DFT results

compound	symmetry	system	theory	remark	ΔE_sub [eV]
Sr2SnF8	C2/m	Sb substituting for Sn, 1 in 4	SOGGA11	doubtful: it includes the strain energy of another functional's geometry	2.1
KNbO3	Amm2	Sr substituting for K, 1 in 6	hybrid DFT (HSE06)	-	-2.0
Cu2In3	No. 164	Zn_In (11-fold site), site fraction 1/18	r2SCAN+D3(BJ)	-	-0.1
CaRu2As2	No. 139	Sb_As, site fraction 1/10	LAK	doubtful: it includes the strain energy of another functional's geometry	0.8
orthorhombic perovskite CaTiO3	-	Y_Ca, site fraction 1/8	hybrid DFT (HSE06)	doubtful: it includes the strain energy of another functional's geometry	-0.8
CdHg3ZnTe5	No. 160	Se_Te (site 4 of 5), site fraction 1/20	DFT (PBEsol)	-	-0.1
BiInMn2O6	R3	As substituting for Bi, 1 in 4	vdW-DF-C09	doubtful: it includes the strain energy of another functional's geometry	1.6
Rb2CuF5	No. 123	Cl_F (5-fold site), site fraction 1/20	SevenNet-0 (machine-learned potential)	-	1.6
CaNb6Sn6	No. 191	Cd_Sn (site 1 of 3), site fraction 1/12	PET-OMat-S (machine-learned potential)	-	1.1
TaVO5	No. 129	Sn_V, site fraction 1/4	DFT (PBEsol)	-	5.5
wurtzite-stannite Cu2CdGeS4	No. 31	Hg_Cd, site fraction 1/4	MACE-MPA-0+D3(BJ) (machine-learned potential)	-	0.9
FeCoNiAl	No. 216	Mn_Co, site fraction 1/8	DFT (PBEsol)	-	0.5
Zn3V2O8	No. 64	Fe_Zn (site 1 of 2), site fraction 1/6	DFT (r2SCAN)	-	0.4
BaTaSe3	No. 194	Sr_Ba, site fraction 1/6	hybrid DFT (HSE06)	doubtful: it includes the strain energy of another functional's geometry	0.5
HfCuGe2	P4/nmm	Ti substituting for Hf, 1 in 8	hybrid DFT (HSE06)	-	0.4
Pd9AgBi2	No. 123	Co_Pd (site 2 of 4), site fraction 1/18	MACE-MPA-0 (machine-learned potential)	-	1.1